| Compound | Symmetry | Case | Functional | Remark | Result |
|---|---|---|---|---|---|
| tetragonal Sr3BaSb2O | I4mm | - | hybrid DFT (HSE06) | - | enthalpy of formation -1.72 eV per atom |
| rhombohedral Pt6Y2Si | R-3m | - | DFT (r2SCAN) | - | DOS within ~0.4 eV of E_F 0.333 states/eV per atom |
| orthorhombic Al2Co3Ti | Cmmm | - | BEEF-vdW | - | theoretical band gap 0.00 eV |
| rhombohedral AlAu4P10 | R3m | neutral Au monovacancy (VAu) (4-fold site), 30-atom simulation cell | DFT (r2SCAN) | - | DOS within ~0.4 eV of E_F 0.246 states/eV per atom |
| cubic CrK3H6(110) surface | Fm-3m | 8.9 Å thick film | hybrid DFT (HSE06) | - | E_vac − E_CBM 1.72 eV |
| Hf3SnSe8 | P2/m | - | SCAN+rVV10 | - | enthalpy of formation -1.15 eV per atom |
| orthorhombic CoTeBr | Pmmn | 2D form, 1L nanosheet | DFT (LDA) | - | work function Φ 5.88 eV |
| tetragonal AlPd2Pt(101) surface | I4/mcm | 8.9 Å thick film | DFT (r2SCAN) | - | theoretical band gap 0.00 eV |
| monoclinic PtSSe | Cm | - | rVV10 | - | DOS within ~0.2 eV of E_F 0.094 states/eV per atom |
| trigonal Re8USc3 | P3m1 | neutral Re monovacancy (VRe) (site 3 of 4), 36-atom simulation cell | DFT (r2SCAN) | - | DOS within ~0.4 eV of E_F 0.847 states/eV per atom; DOS spin polarization near E_F 7.91 %; total magnetic moment per cell 6.139 μB; largest on-site spin moment 1.878 μB |
| MnPt2Se6 | - | sheet | DFT (r2SCAN) | - | E_vac − E_CBM 4.88 eV |
| orthorhombic HgCdSeTe(010) surface | Pmc2_1 | 7.7 Å thick film | hybrid DFT (HSE06) | - | mean nearest-neighbor separation 2.684 angstrom; film thickness t from the outermost nuclear positions 5.713 angstrom; minimum nearest-neighbour distance 2.644 angstrom |
| orthorhombic Al4Ga3MgSr2 | C222 | Ca dopant on a Sr site (CaSr), 1/6 substitution | hybrid DFT (HSE06) | - | ΔE_sub 0.20 eV |
| monoclinic KRbSe5(010) surface | Cm | 12.6 Å thick film | DFT (PBEsol) | - | ionization energy 4.44 eV |
| Na3Sn2F6Cl | R-3c | Pb substituting for Sn, 1 in 4 | DFT (r2SCAN) | - | ΔE_sub -0.04 eV |
| cobalt(III) chloride (CoCl3) | - | 2D form | HISS | - | E_vac − E_CBM 4.77 eV |
| Fe2CoPt2Ni3 | P4mm | neutral Fe vacancy (next to 8 Ni and 4 Pt), 32-atom cell | PBEsol+DMFT | - | largest screened d-shell local moment in the paramagnetic phase 2.707 μB; maximum instantaneous local moment of a d shell 2.891 μB |
| In3Te4 | R-3m | Pb substituting for In (site 1 of 2), 1 in 12 | HSE06+D3(BJ) | - | DOS within ~0.4 eV of E_F 0.182 states/eV per atom |
| monoclinic Al5InN3As3 | Cm | Se dopant on an As site (SeAs) (site 2 of 3), 1/9 substitution | PET-OMat-S (machine-learned potential) | - | ΔE_sub -0.70 eV |
| orthorhombic K2CsBr3(010) surface | Immm | 6.9 Å thick film | r²SCAN+D4 | - | theoretical minimum direct band gap 5.062 eV |
| tetragonal Ag8Hf | I4/mmm | - | MACE-MPA-0 (machine-learned potential) | - | average volume per atom 18.3 Å^3/atom |
| HfTi3CrN4 | Cm | - | HSE03 | - | DOS within ~0.4 eV of E_F 0.344 states/eV per atom; DOS spin polarization near E_F -20.28 %; largest on-site spin moment 2.480 μB |
| tetragonal PtCuCaGe2 | I-4m2 | neutral Pt antisite on the Ge site (PtGe), 25-atom host supercell, chemical potentials taken from the elemental phases | mBEEF | doubtful: it includes the strain energy of another functional's geometry | defect formation energy 0.08 eV |
| hexagonal ZnTi6As2 | P-62m | - | r²SCAN+D3(BJ) | - | DOS within ~0.2 eV of E_F 0.650 states/eV per atom |